* MoPt2Ge3 (#26), neutral vacancy on the Pt sublattice (V_Pt) (10-fold site), 24-atom cell: PBEsol density of states within about 0.4 eV of the Fermi level 0.303 states/eV per atom
* HfTiP (#157): HSE12s density of states within about 0.4 eV of the Fermi level 0.675 states/eV per atom
* ZrNiSi (Imm2), neutral C interstitial, 24-atom cell: HSE06 density of states within about 0.4 eV of the Fermi level 0.397 states/eV per atom
* HfRh2Al5 (#139): LDA density of states within about 0.4 eV of the Fermi level 0.387 states/eV per atom
* cabriite (Pd2CuSn), Au-on-Pd substitution (Au_Pd) (site 3 of 5), 6.25% Au: r2SCAN density of states within about 0.4 eV of the Fermi level 0.449 states/eV per atom
* Sc3Si5 (P31m), neutral Si vacancy (3-fold site), 24-atom cell: PBEsol density of states within about 0.4 eV of the Fermi level 0.411 states/eV per atom
* Rh3Cu5 (R-3m): r²SCAN+SOC density of states within about 0.4 eV of the Fermi level 0.868 states/eV per atom
* La2Pt8Cu2AlGa3 (#6): PBEsol density of states within about 0.4 eV of the Fermi level 0.422 states/eV per atom, energy of mixing from LaPt4CuAl2 and LaPt4CuGa2 in the R-3m structure -0.607 meV/atom
* VRh3 (#194), neutral vacancy on the Rh sublattice (v_Rh), 24-atom cell: HSE03 density of states within about 0.4 eV of the Fermi level 0.648 states/eV per atom
* Ba2Pd4Sn3Bi (#21), Ga-on-Sn substitution (Ga_Sn) (5-fold site), 1 in 9: PBEsol density of states within about 0.4 eV of the Fermi level 0.497 states/eV per atom
* BaAg4As2 (#136): rev-vdW-DF2 density of states within about 0.4 eV of the Fermi level 0.257 states/eV per atom
* Mo5Cr4 (#139), neutral vacancy on the Cr sublattice (V_Cr), 27-atom cell: OFR2 (remark: doubtful) density of states within about 0.4 eV of the Fermi level 0.797 states/eV per atom